Calculated properties

- In<sub>2</sub>Al<sub>3</sub>PAs<sub>4</sub> (Imm2), (001) biaxial strain, ε = +2%: GGA-PBEsol largest Al–ligand distance in the first coordination shell 2.495 angstrom, out-of-plane strain ε<sub>⊥</sub> for the (001) orientation -2.225 %
- intermetallic Ag<sub>2</sub>Al (Cmmm), -0.5% uniaxial strain parallel to [010]: r²SCAN largest Al–ligand distance in the first coordination shell 2.968 angstrom, mean lateral strain ε<sub>lat</sub> 0.177 %
- C<sub>8</sub>H<sub>26</sub>Al<sub>2</sub>N<sub>4</sub> (P-1), pressurized to 1.5 GPa: r2SCAN+D3(BJ) largest Al–ligand distance in the first coordination shell 1.582 angstrom, volumetric strain -9.171 %
- intermetallic FeRu<sub>3</sub>Al<sub>12</sub> (Amm2), (001) biaxial strain, ε = -2.25%: r²SCAN largest Al–ligand distance in the first coordination shell 2.542 angstrom, out-of-plane strain ε<sub>⊥</sub> for the (001) orientation 1.350 %
- Ti2Nb4Mo8AlAg (C2/m), -1.6% uniaxial strain along [100]: r²SCAN largest Al–ligand distance in the first coordination shell 2.785 angstrom, mean lateral strain ε<sub>lat</sub> 0.537 %
- copper mercury aluminum telluride CuHg<sub>2</sub>AlTe<sub>4</sub> (Pmn2<sub>1</sub>), -1% uniaxial strain parallel to [100]: r²SCAN largest Al–ligand distance in the first coordination shell 2.644 angstrom, mean lateral strain ε<sub>lat</sub> 0.296 %
- Ag2Cu2Al (Imm2), -1% uniaxial strain along [100]: r²SCAN largest Al–ligand distance in the first coordination shell 2.979 angstrom, mean lateral strain ε<sub>lat</sub> 0.464 %
- gallium aluminum nitride GaAlN<sub>2</sub> (Cm), (001) biaxial strain, ε = -1.6%: r²SCAN largest Al–ligand distance in the first coordination shell 1.896 angstrom, out-of-plane strain ε<sub>⊥</sub> for the (001) orientation 1.136 %